First-principles data

1. TiRh3 (P63/mmc), Fe substituting for Rh, 1 in 18: DFT-HSE06 near-Fermi-level density of states (DOS, window half-width ≈ 0.4 eV) 0.569 states/eV per atom, spin polarisation in the vicinity of the Fermi level -0.41 %, total magnetization of the cell 3.474 Bohr magnetons, largest atomic spin magnetic moment 3.635 Bohr magnetons
2. 9R-BaRuO3 (R-3m), Nb substituting for Ru (site 1 of 2), 1 in 6: r2SCAN+D3(BJ) near-Fermi-level density of states (DOS, window half-width ≈ 0.4 eV) 0.509 states/eV per atom
3. Al2RuSc3 (P4/mmm): WC near-Fermi-level density of states (DOS, window half-width ≈ 0.4 eV) 0.407 states/eV per atom
4. ordered Hf0.75Ti0.25WAs2 (Cm): DFT-r2SCAN near-Fermi-level density of states (DOS, window half-width ≈ 0.4 eV) 0.373 states/eV per atom, alloy formation enthalpy from the Pmc21 parent compounds TiWAs2 and HfWAs2 5.207 meV atom⁻¹
5. Pt4Hf3Si4 (C2/m): DFT-PBEsol near-Fermi-level density of states (DOS, window half-width ≈ 0.4 eV) 0.313 states/eV per atom
6. AlCoTi (Cmcm), neutral Ti vacancy (VTi), calculated in a cell of 36 atoms: r2SCAN+rVV10 near-Fermi-level density of states (DOS, window half-width ≈ 0.4 eV) 0.740 states/eV per atom
7. CeNiB4 (I4/mmm), neutral Ni vacancy, 24-atom cell: DFT-PBEsol near-Fermi-level density of states (DOS, window half-width ≈ 0.4 eV) 0.815 states/eV per atom
8. AlAg2Pd2 (I4/mmm): DFT-r2SCAN near-Fermi-level density of states (DOS, window half-width ≈ 0.4 eV) 0.263 states/eV per atom